First-principles data

According to r2SCAN, La on Zr's site next to Ti on Zr's site in monoclinic ZrO2 (space group P21/c) (charge -1) has a net atomic charge from Bader analysis for one Zr atom 4.3 Å from the center of the defect of 2.64 e and a net atomic charge from Bader analysis for one Zr atom 4.7 Å from the center of the defect of 2.65 e.